one Cr atom on suspended single-layer 1H-MoS2 with a vacancy cluster of one Mo plus its six nearest-neighbour S atoms, adatom at its binding site
functional: r2SCAN+rVV10
q_Bader(Cr): 0.55 e
Hirshfeld atomic spin moment, Cr: 3.98 μ_B
total spin moment M_tot: 0 μ_B
d_min(Cr–Mo): 3.01 Å

Cr/h-BN free-standing monolayer with a pentagon-heptagon grain boundary, tilt angle 21.8°, homoelemental N-N bonds (one Cr atom), adsorbed from above
functional: r2SCAN+rVV10
q_Bader(Cr): 0.11 e
Hirshfeld atomic spin moment, Cr: 5.62 μ_B
total spin moment M_tot: 6 μ_B
d_min(Cr–N): 2.56 Å
d_min(Cr–B): 2.90 Å